First-principles data

- In2Al2PAs3 [Amm2, orthorhombic], substitutional Ge on the As site (GeAs) (site 1 of 2), 1 in 12: DFT (PBEsol) energy of substitution 1.49 eV
- SbTe [P-3m1, trigonal], substitutional Pd on the Sb site (PdSb) (site 2 of 3), 1 in 24: rVV10 energy of substitution 0.33 eV